{"compound": "TlReO4", "space_group": "Pnma", "method": "r²SCAN+rVV10", "maximum phonon frequency ω_max at the Gamma point (no NAC) [cm-1]": 996, "Raman shift of the strongest line from 700 to 1400 cm⁻¹ [cm-1]": 994, "absolute Raman efficiency of the dominant line in the 700–1400 cm⁻¹ window [10⁻⁹ per cm and steradian]": 536.5, "total Raman dS/dΩ (non-LO modes, 700–1400 cm⁻¹) [10⁻⁹ per cm and steradian]": 693.9, "integrated intensity of the strongest Raman peak between 700 and 1400 cm⁻¹ relative to the whole spectrum [%]": 39}
{"compound": "LuYBr3Cl3", "space_group": "R3, #146", "method": "r²SCAN+rVV10", "maximum phonon frequency ω_max at the Gamma point (no NAC) [cm-1]": 258, "Raman shift of the strongest line from 120 to 400 cm⁻¹ [cm-1]": 190, "absolute Raman efficiency of the dominant line in the 120–400 cm⁻¹ window [10⁻⁹ per cm and steradian]": 109.0, "total Raman dS/dΩ (non-LO modes, 120–400 cm⁻¹) [10⁻⁹ per cm and steradian]": 174.1, "integrated intensity of the strongest Raman peak between 120 and 400 cm⁻¹ relative to the whole spectrum [%]": 33}